1. Ca3Ga2O6 in I4/mmm: HSE theoretical least direct gap 4.22 eV